First-principles data

| compound | symmetry | theory | computed band gap Eg [eV] |
|---|---|---|---|
| YAgOSe | P4/nmm | revPBE0 | 2.83 |